formula  space group  system  functional  remark  result
Ge  Fd-3m  periodically ordered alloy containing 1 In_Ge per 16 Ge lattice sites, neutral Ge15In supercell, space group F-43m, uniaxial tension along [111], all other stress components relaxed  PBEsol  -  true axial stress σ_t under 15% tensile strain 11.7 GPa; true axial stress σ_t under 17.5% tensile strain 11.8 GPa; true axial stress σ_t under 20% tensile strain 11.5 GPa
ZnO  P6_3mc  B4 phase, fixed isotropic pressure 4 GPa, tensile axis [2-1-10], all other stresses relaxed, hydrostatic state as the reference for stress and strain  RPBE  -  true axial stress σ_t under 1% tensile strain 1.11 GPa; true axial stress σ_t under 2.5% tensile strain 2.73 GPa; true axial stress σ_t under 5% tensile strain 5.30 GPa; true axial stress σ_t under 7.5% tensile strain 7.75 GPa; true axial stress σ_t under 10% tensile strain 10.1 GPa; true axial stress σ_t under 12.5% tensile strain 12.2 GPa
IrSi  Pnma  MnP prototype, b < a < c setting, [100] tensile loading, other stresses relaxed to zero  PBEsol  past the peak, where the crystal may have given way  true axial stress σ_t under 5% tensile strain 11.6 GPa
SiO2  P4_12_12  α-cristobalite structure, tension along [001] under uniaxial stress  PBEsol  past the first instability in r2SCAN  true axial stress σ_t under 27.5% tensile strain 24.3 GPa; true axial stress σ_t under 30% tensile strain 28.0 GPa; true axial stress σ_t under 32.5% tensile strain 32.0 GPa; true axial stress σ_t under 35% tensile strain 35.9 GPa; true axial stress σ_t under 37.5% tensile strain 39.9 GPa; true axial stress σ_t under 40% tensile strain 43.8 GPa
W  Im-3m  periodically ordered alloy containing 1 Ag_W per 16 W lattice sites, neutral W15Ag supercell, space group Pm-3m, uniaxial tension along [100], transverse stresses relaxed  RPBE  -  true axial stress σ_t under 1% tensile strain 3.14 GPa; true axial stress σ_t under 2.5% tensile strain 7.38 GPa; true axial stress σ_t under 5% tensile strain 13.2 GPa; true axial stress σ_t under 7.5% tensile strain 17.5 GPa; true axial stress σ_t under 10% tensile strain 19.5 GPa; true axial stress σ_t under 12.5% tensile strain 19.9 GPa
Si3N4  P31c  α-Si3N4-type, uniaxial tension along [10-10], other stresses relaxed  RPBE  -  true axial stress σ_t under 1% tensile strain 3.34 GPa; true axial stress σ_t under 2.5% tensile strain 8.39 GPa; true axial stress σ_t under 5% tensile strain 16.8 GPa; true axial stress σ_t under 7.5% tensile strain 24.9 GPa; true axial stress σ_t under 10% tensile strain 32.7 GPa; true axial stress σ_t under 12.5% tensile strain 39.5 GPa
Ge3N4  P6_3/m  β-Si3N4-type phase, tensile loading in the [0001] direction, all other stresses zero  PBEsol  -  true axial stress σ_t under 1% tensile strain 3.66 GPa; true axial stress σ_t under 2.5% tensile strain 8.70 GPa; true axial stress σ_t under 5% tensile strain 16.1 GPa; true axial stress σ_t under 7.5% tensile strain 22.1 GPa; true axial stress σ_t under 10% tensile strain 27.0 GPa; true axial stress σ_t under 12.5% tensile strain 30.6 GPa
Ti5Si3  P6_3/mcm  Mn5Si3 prototype, [0001] tensile loading, all other stresses zero  RPBE  past the first instability in r2SCAN  true axial stress σ_t under 25% tensile strain 22.5 GPa; true axial stress σ_t under 27.5% tensile strain 21.6 GPa
Ru  P63/mmc  ordered alloy with Se on 1 of 16 Ru sites, neutral Ru15Se cell of symmetry Pm, in tension along [0001], other stresses relaxed  RPBE  the cell distorts with no load, and only one orientation of that was followed  true axial stress σ_t under 1% tensile strain 3.66 GPa; true axial stress σ_t under 2.5% tensile strain 9.00 GPa; true axial stress σ_t under 5% tensile strain 16.9 GPa; true axial stress σ_t under 7.5% tensile strain 22.9 GPa; true axial stress σ_t under 8.8% tensile strain 24.8 GPa; true axial stress σ_t under 10% tensile strain 25.9 GPa
SiC  F-43m  under a constant hydrostatic pressure of 8 GPa, in tension along [100], other stresses relaxed, stress and strain counted from the hydrostatic state  PBEsol  -  true axial stress σ_t under 1% tensile strain 3.33 GPa; true axial stress σ_t under 2.5% tensile strain 8.53 GPa; true axial stress σ_t under 5% tensile strain 17.7 GPa; true axial stress σ_t under 7.5% tensile strain 27.3 GPa; true axial stress σ_t under 10% tensile strain 37.2 GPa; true axial stress σ_t under 12.5% tensile strain 47.1 GPa
Rh  Fm-3m  tensile loading in the [221] direction, uniaxial stress state  r2SCAN  past the first instability in r2SCAN  true axial stress σ_t under 8.8% tensile strain 23.3 GPa; true axial stress σ_t under 10% tensile strain 23.5 GPa; true axial stress σ_t under 11.2% tensile strain 22.8 GPa; true axial stress σ_t under 12.5% tensile strain 20.5 GPa
TaAl3  I4/mmm  D022 structure, [100] tensile loading, all other stress components relaxed to zero  r2SCAN  -  true axial stress σ_t under 1% tensile strain 2.27 GPa; true axial stress σ_t under 2.5% tensile strain 5.60 GPa; true axial stress σ_t under 5% tensile strain 10.9 GPa; true axial stress σ_t under 7.5% tensile strain 15.6 GPa; true axial stress σ_t under 10% tensile strain 19.5 GPa; true axial stress σ_t under 12.5% tensile strain 22.5 GPa
NbN  Fm-3m  in tension along [221], other stresses relaxed  PBEsol  in r2SCAN the structure is unstable, or nearly so, even before it's strained  true axial stress σ_t under 12.5% tensile strain 18.7 GPa; true axial stress σ_t under 15% tensile strain 25.1 GPa; true axial stress σ_t under 17.5% tensile strain 32.2 GPa; true axial stress σ_t under 20% tensile strain 38.9 GPa; true axial stress σ_t under 22.5% tensile strain 44.9 GPa; true axial stress σ_t under 25% tensile strain 49.9 GPa
TiSi2  Cmcm  C49 structure with a < c < b, stretched along [100] under uniaxial stress  PBEsol  -  true axial stress σ_t under 1% tensile strain 2.32 GPa; true axial stress σ_t under 2.5% tensile strain 5.59 GPa; true axial stress σ_t under 5% tensile strain 10.4 GPa; true axial stress σ_t under 7.5% tensile strain 14.5 GPa; true axial stress σ_t under 10% tensile strain 17.9 GPa; true axial stress σ_t under 12.5% tensile strain 20.5 GPa
ZrS2  P-3m1  1T, uniaxial stress, tensile along [0001], other stress components fully relaxed  rev-vdW-DF2  -  true axial stress σ_t under 11.1% tensile strain 1.63 GPa; true axial stress σ_t under 12.5% tensile strain 1.61 GPa; true axial stress σ_t under 15% tensile strain 1.56 GPa
WS2  P6_3/mmc  2H polytype, [2-1-10] uniaxial tension, all other stress components zero  rev-vdW-DF2  -  true axial stress σ_t under 15% tensile strain 18.4 GPa
PtAl2  Fm-3m  fluorite structure, uniaxial tension along [210], all other stress components relaxed  r2SCAN  -  true axial stress σ_t under 1% tensile strain 1.16 GPa; true axial stress σ_t under 2.5% tensile strain 2.89 GPa; true axial stress σ_t under 5% tensile strain 5.88 GPa; true axial stress σ_t under 7.5% tensile strain 8.66 GPa
TiB2  P6/mmm  AlB2-type structure, in tension along [2-1-10], other stresses relaxed  r2SCAN  -  true axial stress σ_t under 1% tensile strain 6.38 GPa; true axial stress σ_t under 2.5% tensile strain 15.3 GPa; true axial stress σ_t under 5% tensile strain 28.7 GPa; true axial stress σ_t under 7.5% tensile strain 40.2 GPa; true axial stress σ_t under 10% tensile strain 49.9 GPa; true axial stress σ_t under 12.5% tensile strain 57.7 GPa
CaO  Fm-3m  tensile loading in the [110] direction, uniaxial stress state  r2SCAN  -  true axial stress σ_t under 1% tensile strain 1.93 GPa; true axial stress σ_t under 2.5% tensile strain 4.68 GPa; true axial stress σ_t under 5% tensile strain 8.83 GPa; true axial stress σ_t under 7.5% tensile strain 12.5 GPa; true axial stress σ_t under 10% tensile strain 15.6 GPa; true axial stress σ_t under 12.5% tensile strain 18.2 GPa
BAs  F-43m  [100] tensile test at a constant confining pressure of 8 GPa, other stresses relaxed, stress and strain measured from the hydrostatically compressed state  RPBE  -  true axial stress σ_t under 15% tensile strain 37.2 GPa; true axial stress σ_t under 17.5% tensile strain 42.3 GPa; true axial stress σ_t under 20% tensile strain 46.8 GPa; true axial stress σ_t under 22.5% tensile strain 50.4 GPa; true axial stress σ_t under 25% tensile strain 53.0 GPa; true axial stress σ_t under 27.5% tensile strain 54.8 GPa
Si2N2O  Cmc2_1  sinoite structure, axes c < b < a, uniaxial tension along [010], other stresses relaxed  PBEsol  -  true axial stress σ_t under 15% tensile strain 32.2 GPa; true axial stress σ_t under 17.5% tensile strain 36.6 GPa; true axial stress σ_t under 20% tensile strain 40.5 GPa; true axial stress σ_t under 22.5% tensile strain 43.7 GPa; true axial stress σ_t under 25% tensile strain 46.5 GPa; true axial stress σ_t under 27.5% tensile strain 48.5 GPa
Al3Sc  Pm-3m  L1_2, 8 GPa constant pressure, tensile load along [111], other stress components relaxed, stress and strain referenced to the state under pressure  RPBE  -  true axial stress σ_t under 30% tensile strain 22.4 GPa; true axial stress σ_t under 32.5% tensile strain 22.4 GPa; true axial stress σ_t under 35% tensile strain 22.2 GPa; true axial stress σ_t under 37.5% tensile strain 22.0 GPa; true axial stress σ_t under 40% tensile strain 21.6 GPa
RuSi  Pm-3m  stretched along [100] with all other stress components relaxed to a constant 2 GPa hydrostatic tension, stress and strain in excess of their hydrostatic values  RPBE  past the first instability in r2SCAN  true axial stress σ_t under 8.8% tensile strain 24.6 GPa; true axial stress σ_t under 10% tensile strain 24.9 GPa; true axial stress σ_t under 12.5% tensile strain 24.2 GPa